With r²SCAN, we obtain for Heusler AlTaNi2 a volume of 13 Å³/atom.
Calculations on tephroite (manganese orthosilicate) with DFT-LDA yield an elastic constant C33 of 261 GPa, an elastic constant C44 of 41.9 GPa and an elastic constant C66 of 33.7 GPa.